DFT results

orthorhombic TcMg$_2$O$_4$ [Imm2] by r2SCAN meta-GGA → formation energy -2.42 eV per atom
monoclinic Hf$_2$S$_3$ [C2/m] by r2SCAN meta-GGA → formation energy -1.76 eV per atom
tetragonal Be$_2$NaN$_2$ [I4/mcm] by r2SCAN meta-GGA → formation energy -0.56 eV per atom
LiNi2Si2 [I4/mmm] by r2SCAN meta-GGA → formation energy -0.39 eV per atom
LiLaPtAs2 [P4/nmm] by r2SCAN meta-GGA → formation energy -1.09 eV per atom
Co3Be2Si [P-3m1] by r2SCAN meta-GGA → formation energy -0.43 eV per atom
RbBi2F7 [Pmmn] by r2SCAN+rVV10 → formation energy -2.73 eV per atom
orthorhombic Ta$_7$Te$_4$ [Amm2] by r2SCAN+rVV10 → formation energy -0.07 eV per atom
monoclinic Fe$_4$Ba$_3$O$_9$ [Cm] by r2SCAN+U → formation energy -2.23 eV per atom
monoclinic MoFe$_4$MgO$_8$ [C2/m] by r2SCAN+U → formation energy -1.90 eV per atom
Na3NCl6 [C2/m] by r2SCAN meta-GGA → formation energy -1.25 eV per atom
monoclinic SbCl$_3$F$_6$ [P2/c] by r2SCAN+D4 → formation energy -1.63 eV per atom